First-principles data

## La2HfRh4Ge3 (P-4m2), -1% biaxial strain parallel to (100)
r2SCAN-L results
DOS within ~0.2 eV of EF: 0.518 states/eV per atom

## tetragonal dimolybdenum boride (I4/mcm), uniaxial strain ε = +1% along [001]
PBEsol results
DOS within ~0.2 eV of EF: 0.683 states/eV per atom
strain energy: 1.319 meV/atom
axial stress under uniaxial loading (tensile positive): 3.516 GPa

## RhCoNi2Al4 (Amm2)
HSE06 results
remark: doubtful: it includes the strain energy of another functional's geometry
formation energy per atom: -0.85 eV atom⁻¹

## VC (vanadium carbide) (P63/mmc), initial structure: NiAs type
r2SCAN results
formation energy per atom: -0.36 eV atom⁻¹
lab value: VC (Fm-3m): formation enthalpy = -100.9 kJ/mol, or -0.5229 eV/atom (298 K)

## Ca2MgO3 (Immm)
PBEsol results
Debye characteristic temperature from elastic data: 705.5 K

## Ti2Co2SiGe (Pmc21), Pmc21 ordering, 25% unlike pairs
r2SCAN+rVV10 results
remark: doubtful: it includes the strain energy of another functional's geometry
formation energy per atom: -0.69 eV atom⁻¹

## SrMg2Hg2 (I4/mmm)
HSE06 results
lowest zone-centre optic mode frequency (negative when imaginary): 48.84 cm^-1

## Li2BaNb2O7 (I4/mmm)
GW (G0W0 from r2SCAN) results
calculated electronic band gap: 2.99 eV

## Ti7Cr (I4/mmm)
PBEsol results
DOS within ~0.2 eV of EF: 1.766 states/eV per atom

## Fe6Co2MnNi (P4mm)
PBEsol+SOC results
DOS within ~0.2 eV of EF: 1.023 states/eV per atom
highest spin magnetic moment among all atomic sites: 2.695 μ_B
largest single-atom μ_orb (magnitude): 0.067 μ_B

## Rb3NbSeTe3 (R3m)
LDA results
harmonic mean of the directional hole effective masses: 0.764 m0

## Al5N3As2 (C2)
PBEsol results
lowest zone-centre optic mode frequency (negative when imaginary): 148.9 cm^-1

## IrCo2Ni2Al5 (R3m)
PBEsol+DMFT results
largest long-lived d-shell local moment in the paramagnetic state: 0.429 μ_B
largest instantaneous d-electron local moment: 1.345 μ_B
mass enhancement m*/m: 1.500

## CaLu2O4 (Fd-3m)
PBEsol+D3 results
calculated lowest direct bandgap: 3.572 eV

## Ta2Ru4CoNi (P4/mmm)
PBEsol results
atomic volume: 13.5 Å^3/atom

## PbCd3S4 (Pm)
LDA results
atomic volume: 24.8 Å^3/atom

## Cu2CdSiSSe3 (Cm)
HSE06 results
calculated electronic band gap: 1.70 eV

## CoPt5Zn4 (P4/mmm)
PBEsol results
lowest zone-centre optic mode frequency (negative when imaginary): 41.80 cm^-1

## Pd3Cu7 (C2/m)
HISS results
calculated electronic band gap: 0.00 eV

## Hf3Si5Ge (C2), using the Ti3Si5Ge cell parameters
PBEsol results
compression modulus: 240 GPa

## TiSnS2Se2 (P-3m1)
HSE06+D3 results
atomic volume: 23.1 Å^3/atom

## Cr3W6Re2 (C2/m)
r2SCAN results
mass per unit volume: 16.84 g/cm^3
average nearest-neighbor distance: 2.634 Å
cell parameter a: 27.68 Å
lattice parameter b: 4.338 Å
c-axis length: 2.685 Å
∠(a, c) of the conventional cell: 93.82 °

## Sc3Ni2Al (P4/mmm)
PET-OMat-S (machine-learned potential) results
compression modulus: 93 GPa

## Fe2Ni9Pb (P4/mmm)
PBEsol results
formation energy per atom: 0.01 eV atom⁻¹